| compound | space group | case | functional | remark | formation energy with Fermi level in mid gap [eV] |
|---|---|---|---|---|---|
| MgB2C2 | Cmce | Si on B's site, site 8e at 0.25 0.09 0.25, in the growth that favours it most | r2SCAN with HSE06 band edges | further charges may be stable | 1.83 |
| AlSnSbO6 | P-31c | point defect Si_Sb, in the growth regime where the defect forms most readily | r2SCAN with HSE06 band edges | further charges may be stable | 2.08 |
| Cs5Nb2S4Cl9 | Immm | point defect Se_Cl, crystallographic site 8l, frac. coords. 0 0.25 0.13, growth regime where the defect forms most easily | r2SCAN+rVV10 with HSE06 band edges | further charges may be stable | 0.90 |
| zinc-blende InSb | F-43m | Sb vacancy, in the growth that favours it most | r2SCAN+rVV10 with HSE06 band edges | further charges may be stable | 2.10 |
| copper(III) oxide | Fdd2 | point defect Cl_O, 8a site at x = 0, y = 0, z = 0.08, in equilibrium with the competing phases the host would decompose into | r2SCAN with HSE06 band edges | further charges may be stable | 1.90 |
| Cu2CdGeTeSe3 | Cm | point defect N_Te, in the growth regime where the defect forms most readily | r2SCAN+rVV10 with HSE06 band edges | - | 2.57 |
| NaSi | C2/c | N on Si's site, site 8f at 0.06 0.2 0.69, in the growth that favours it most | r2SCAN with HSE06 band edges | - | 2.59 |
| cesium scandium molybdate | P-3m1 | point defect Mo_Sc, in the growth regime where the defect forms most readily | r2SCAN with HSE06 band edges | further charges may be stable | -0.12 |